DFT results

Calculations on dicarbonyl(methylcyclopentadienyl)(nitrosyl)molybdenum adsorbed on a full inhibitor layer of butanethiol (bound by BuSH → C4H9S* + ½ H2; 5.9 per nm²), less one molecule per cell, on clean (110) facet of Mo (1.54 nm² supercell) with r²SCAN+rVV10 (remark: it binds more strongly between the inhibitors) yield a shortest distance from the molecule's O to an inhibitor's H of 2.44 Å, a height of the precursor's Mo above the undisturbed layer's top heavy atom of 1.8 Å and a net Bader charge of the adsorbed molecule of -0.19 e.
Calculations on gaseous Ta(O)Me2⁻ (singlet, anion of: dimethyloxotantalum) with ωB97X-D3(BJ) yield a Hirshfeld charge on the Ta atom of 0.18 e, a Hirshfeld charge on the O atom of -0.50 e and a Hirshfeld charge on each methyl ligand of -0.34 e.
Calculations on a Ga atom (neighbours O at 1.86, 1.92, 1.95, 2.01 and 2.10 Å; nearest metal Ga at 3.01 Å; 4.83 Å from the defect) at an O vacancy holding one H (charge 0; as H on metal; the missing O was bonded to 1 In, 1 Ga and 2 Zn; nearest metals Zn at 1.7 Å, In at 2.1 Å, Ga at 2.3 Å, Zn at 2.4 Å and In at 3.4 Å) in amorphous InGaZnO4 (cooled at 270 K/ps) with LAK on r²SCAN geometries (remark: a learned potential made the glass; it may ionize in a larger cell; this form is never the stable one in HSE06) yield a net s spin on the atom (in its PAW sphere) of 0.004 electrons, a net p spin on the atom (in its PAW sphere) of 0.002 electrons and a net d spin on the atom (in its PAW sphere) of 0.001 electrons.
Calculations on the L10 TiAl(101) / 4 atomic planes of hcp Ru(0001) / L10 TiAl(101) junction (aligned leads, parallel close-packed directions, layers given bottom to top with 2, 4 and 2 surface cells, strained no more than 2.7%) with PBEsol + Landauer transport (remark: the same calculation in r2SCAN missed its lab check on sharp joins of pure metals; an idealized interface; its magnetic state is unsure) yield a specific resistance of 1.44 fΩ m², a mean electron reflection probability of 55.8 % and a Landauer conductance per area of 0.3883 ×10¹⁵ S/m².